First-principles data

Formula & Symmetry & System & Theory & Result \\
\hline
Ag4Cu3 & C2/m & (110) surface, 10.9 Å film & DFT-PBEsol & DOS within ~0.2 eV of E$_{F}$ 0.288 states/eV per atom \\
monoclinic Cr$_{2}$ScTe$_{4}$(110) & C2/m, No. 12 & 11.3 Å thin film & HSE12s & DOS within ~0.2 eV of E$_{F}$ 0.149 states/eV per atom; degree of spin polarisation around E$_{F}$ 100 %; largest on-site spin moment 3.825 μ_B \\